MGGAC predicts that CsCdSb (#194) has a mean electron mass of 0.10 electron masses.

r2SCAN+D3(BJ)-ATM gives pyrochlore Lu2Hf2O7 (Fd-3m) (remark: without LO-TO splitting) a top optical phonon of 815 cm⁻¹.

DFT-r2SCAN predicts that Sn2Pb3Si3 (#35) has an energy of formation of 0.29 eV per atom.

PET-OMat-S (machine-learned potential) predicts that Pd5PtAg2 (#10) has a volume of 15.8 Å³ per atom.